Calculated properties

compound  space group  system  method  result
L12 TaIr3  Pm-3m  at 6 GPa  PBEsol  density of states within about 0.2 eV of the Fermi level 0.352 states/eV per atom; mean Fermi velocity 6.255 10⁵ m/s
hexagonal iridium monoboride  P6_3/mmc  -  LDA  density of states within about 0.2 eV of the Fermi level 0.148 states/eV per atom